Simulation summary

ωB97X-D3(BJ) run on gas-phase protolysis Cu(hfac)(cod) + HI → Cu(cod)I + Hhfac, Hhfac: hexafluoroacetylacetone (enol), cod: 1,5-cyclooctadiene, hfac: hexafluoroacetylacetonate finished: Cu-I distance (new bond, first product) = 2.41 Å, BO_Mayer(Cu–I) of the new bond in product 1 = 1.00, Cu Hirshfeld charge (first product) = 0.28 e, r(H–O) for the bond formed in the second product = 0.99 Å, Mayer bond order of the new H-O bond in the second product = 0.88